First-principles data

compound; space group; case; theory; result; measured
hexagonal Ni2SrGe; #194; -; GGA-PBEsol; formation energy -0.43 eV/atom; -
orthorhombic Al5GaP6; #25; in the unit cell of GaAl5As6; DD-PBE0; theoretical smallest direct gap 2.355 eV; -
cubic InSc3O; #221; -; vdW-DF3-opt2; lowest optical phonon at the zone centre (negative if imaginary) 151.7 cm⁻¹; -
scheelite-type CaMoO4; I41/a; -; DFT-LDA; "mean electronic relative permittivity 4.045; long-wavelength refractive index (mean over directions) 2.011; birefringence (extraordinary less ordinary index) 0.007"; refractive index 1.974 (powellite, tetragonal, at 589 nm), size of the birefringence 0.011 (powellite, at 589 nm)
GaTa2C MAX phase; -; -; OFR2; formation energy -0.57 eV/atom; -
HfZrS4; P-3m1; +0.75% biaxial strain in the (0001) plane; r2SCAN+D3(BJ); strain normal to the (0001) plane -0.336 %; -
hexagonal CoRuTa; #194; +3% [0001] uniaxial strain; HSE; "density of states within about 0.2 eV of the Fermi level 0.362 states/eV per atom; energy relative to the unstrained cell 15.14 meV/atom; uniaxial stress, positive in tension 11.48 GPa"; -
hexagonal GaZr4N2S; #187; -; SevenNet-0 (machine-learned potential); "shear modulus (Hill average) 53.61 GPa; Young's modulus (Hill average) 142.8 GPa; elastic constant C11 194.4 GPa; elastic constant C12 88.34 GPa; elastic constant C13 123.4 GPa; elastic constant C33 239.4 GPa"; -